Computed values

## CuRuO₄ (I4₁/a)
r²SCAN+U+rVV10 results
400–700 nm absorption cross section per volume of a sphere in water in the small-particle limit: 15 μm²/μm³
700–1350 nm absorption cross section per volume of a sphere in water in the small-particle limit: 6.2 μm²/μm³

## C₁₂H₈AgF₃N₂O₄S (P1̄)
r²SCAN+rVV10 results
shortest C–H distance: 1.08 Å
shortest C–O distance: 1.22 Å
shortest C–F distance: 1.34 Å
shortest C–N distance: 1.34 Å
first-neighbor distance r(C–C): 1.38 Å
shortest O–S distance: 1.45 Å

## Sr₈P₅Se (I4̄)
r²SCAN+rVV10 results
400–700 nm absorption cross section per volume of a sphere in water in the small-particle limit: 3.5 μm²/μm³
700–1350 nm absorption cross section per volume of a sphere in water in the small-particle limit: 3.6 μm²/μm³

## LaYb₃S₆ (P2₁/m)
r²SCAN+rVV10 results
La 5d orbital occupancy per atom: 1.8
La 4f orbital occupancy per atom: 0.2
band center ε_4f − EF of occupied La states: -1.56 eV
Yb 5d orbital occupancy per atom: 1.9
Yb 4f orbital occupancy per atom: 13.3
band center ε_4f − EF of occupied Yb states: -1.65 eV

## Pd₅Zn₂Al (I4/mmm)
r²SCAN results
mean imaginary part of the interband dielectric function from 800 to 2500 nm: 33

## CaLa₂ScTe₄ (P2/m)
r²SCAN+rVV10 results
compression modulus: 57 GPa

## FrScPuSe5 (Cmcm)
r²SCAN+rVV10 results
magnitude of the Pu spin magnetic moment with spin-orbit coupling: 3.97 μB

## Mg₃Rh₂Ga (Fd3̄m)
r²SCAN results
interband ε2 at 3 eV: 11
interband ε2 at 5 eV: 5.4

## C₄H₁₀CaN₂O₅ (P1̄)
HSE results
calculated E_gap: 6.30 eV

## Na₂VSiO₄(CO₃) (P2₁/m)
r²SCAN+U results
V 3d orbital occupancy per atom: 2.9
mean energy of the filled vanadium 3d states measured from the valence band edge: -3.73 eV
Si 3p orbital occupancy per atom: 0.9
mean energy of the filled silicon 3p states measured from the valence band edge: -5.30 eV
C 2p orbital occupancy per atom: 1.4
mean energy of the filled carbon 2p states measured from the valence band edge: -7.12 eV

## RhPdAs (P-62m)
r²SCAN results
remark: metallic, and in good metals electrons carry most of the heat
Pugh's ductility index (B/G): 3.47
longitudinal sound velocity: 4.99 km s⁻¹
transverse speed of sound: 2.28 km s⁻¹
average elastic wave velocity vm: 2.57 km s⁻¹
characteristic Debye temperature Θ: 311 K
κ_min: 0.88 W/mK

## CrTaSe4 (P2/m)
r²SCAN+rVV10 results
Bader partial charge averaged over Cr sites: 1.23 e
Bader partial charge averaged over Ta sites: 1.91 e
Bader partial charge averaged over Se sites: -0.78 e

## LaRhBi (Pnma)
r²SCAN results
Bader partial charge averaged over La sites: 1.46 e
Bader partial charge averaged over Rh sites: -1.00 e
Bader partial charge averaged over Bi sites: -0.45 e

## Y₃MgPd₄ (P4/mmm)
r²SCAN results
R(450 nm): 34 %
R(550 nm): 52 %
R(633 nm): 70 %
R(650 nm): 72 %

## CrPd₆In (P4/mmm)
r²SCAN results
compression modulus: 163 GPa

## RbBrF₆ (rubidium hexafluorobromate) (R3̄)
r²SCAN results
hole effective mass in the ab plane: 18 m_e
hole eff. mass (c direction): 7.9 m_e

## Ca3Mg7Ag4 (C2/m)
r²SCAN results
shortest Mg–Ag distance: 2.78 Å
shortest Ca–Ag distance: 3.19 Å

## Ba₂PtIn₆ (P3̄m1)
r²SCAN results
mean imaginary part of the interband dielectric function from 800 to 2500 nm: 46

## CrFeCoSi (F4̄3m)
r²SCAN results
ΔHf: -0.17 eV per atom

## Y₆AgAu₅ (Cmmm)
r²SCAN results
resistivity × MFP, worst axis: 15.0 ×10⁻¹⁶ Ω m²

## Mn4PdS8 (C2/m)
r²SCAN results
DOS at the Fermi level: 0.31 per eV per atom

## CeScO₂Se (P4mm)
r²SCAN results
shortest Sc–O distance: 2.09 Å
shortest Ce–O distance: 2.41 Å
shortest Sc–Se distance: 2.62 Å

## RbKIn2O2 (Cm)
HSE results
calculated E_gap: 1.04 eV

## La₂NiRhSi₄ (Amm2)
r²SCAN results
site-resolved magnetic moment (Ni): 0.47 μB
site-resolved magnetic moment (Rh): 0.28 μB

## MgPt4 (I4/m)
r²SCAN results
ε′(633 nm): -5.5
imaginary part of the dielectric function at 633 nm: 35

## BiIn₂AlS₆ (C2/c)
r²SCAN+rVV10 results
pressure coefficient of the band gap dE_g/dP: -33.9 meV/GPa
calculated change in band gap per unit volumetric strain: 1.22 eV
bulk modulus B: 36.0 GPa

## YCu₃P₂ (P3̄m1)
r²SCAN results
elastic stiffness constant C11: 228 GPa
elastic stiffness constant C12: 93.5 GPa
elastic stiffness constant C13: 75.4 GPa
elastic stiffness constant C33: 168 GPa
elastic stiffness constant C44: 32.3 GPa
elastic stiffness constant C14: 45.8 GPa

## BaYOsO₆ (P312)
r²SCAN shifted to the HSE06 gap results
no(589 nm): 1.39
refractive index nc at 589 nm: 1.78

## KGa₃Cl₈ (C2/m)
r²SCAN + spin-orbit coupling results
VB spin splitting: 0.00 meV
coefficient α of the SOC-induced valence-band spin splitting: 0.00 eV Å
spin-splitting energy ΔE (CB): 0.00 meV
spin-splitting parameter α of the conduction band: 0.00 eV Å

## IrCuCdH₆ (C2)
r²SCAN results
Bader partial charge averaged over Ir sites: 0.08 e
Bader partial charge averaged over Cu sites: 0.49 e
Bader partial charge averaged over Cd sites: 0.79 e
Bader partial charge averaged over H sites: -0.23 e

## Y₄GaSn₃ (Pmm2)
r²SCAN results
Y 4d orbital occupancy per atom: 2.1
band center ε_4d − EF of occupied Y states: -1.81 eV
Ga 4s orbital occupancy per atom: 1.2
band center ε_4s − EF of occupied Ga states: -6.15 eV
Ga 4p orbital occupancy per atom: 2.4
band center ε_4p − EF of occupied Ga states: -2.01 eV

## Ca3AgC (P-1)
r²SCAN results
G: 10.9 GPa
E-modulus: 28.4 GPa
lateral contraction ratio ν: 0.30
crystallographic density Dx: 2.87 g/cm^3
bulk modulus B: 22.4 GPa
elastic anisotropy (universal index): 1.7